crystal, space group, theory, result, experiment
LiGd2FeO6, P21/c, GGA-PBE, density ρ 7.09 g cm⁻³; signed distance to the hull of all other phases (positive above) -31 meV atom⁻¹; cohesive energy Ec 5.75 eV per atom, -
2H-NbS2, -, optB86b-vdW, density ρ 4.59 g cm⁻³; DOS(EF) 0.92 per eV per atom, density = 4.41 g/cm³ (hexagonal)
Cr2VWO8, Immm, r2SCAN+U, density ρ 6.30 g cm⁻³; signed distance to the hull of all other phases (positive above) 5 meV atom⁻¹, -
ScAl, Cmcm, r²SCAN, density ρ 2.97 g cm⁻³; signed distance to the hull of all other phases (positive above) 33 meV atom⁻¹; cohesive energy Ec 4.25 eV per atom; DOS(EF) 0.64 per eV per atom, -